Simulation summary

Q: What does r²SCAN+rVV10 give for Si3N4(0001) (β phase, starting termination 6.0 F/nm² and 6.0 NH/nm², then N → 3 F at 1.3 sites/nm²) (1.50 nm² cell) (remark: a rebuilt layer, which a real surface needn't reach; from a provisional projection)?
A: The mean pre-modification ICOHP of the unbroken back bonds to N for a lifted surface Si atom that binds 2 added F is -8.20 eV and the mean ICOHP per surviving Si–N back bond on the modified surface (lifted surface Si bonded to 2 of the added F atoms) is -8.58 eV.